DFT results

Task: estimate the r²SCAN result for Pb2FeSbO6 (R3).
Answer: magnetic moment per atom 0.0 μB/atom

Q: What does r²SCAN give for Ac6Mn4P4O7 (#115)?
A: The magnetic moment per atom is 0.0 μB/atom.

Q: What does r2SCAN+rVV10 give for K3Cu3Sb2 (#166)?
A: The magnetic moment per atom is 0.0 μB/atom.

Q: What does r2SCAN+D4 give for Bi2HgO2S2 (#12)?
A: The magnetic moment per atom is 0.0 μB/atom.

Q: What does r²SCAN give for Ba3Tl2Pb7 (#12)?
A: The magnetic moment per atom is 0.0 μB/atom.

Task: estimate the r2SCAN+U result for WIBr2 (#9).
Answer: magnetic moment per atom 0.0 μB/atom

Task: estimate the GGA-PBE result for Gd8MgZn (#123).
Answer: magnetic moment per atom 3.0 μB/atom

Task: estimate the GGA-PBE result for BiGaTeO6 (#163).
Answer: magnetic moment per atom 0.0 μB/atom